Calculated properties

| compound | symmetry | method | calculated energy gap [eV] |
|---|---|---|---|
| La2MgPtO6 | P2_1/c, No. 14 | DFT-r2SCAN | 2.6 |
| TlCuZnSe2 | I-4m2, No. 119 | DFT-r2SCAN | 0.8 |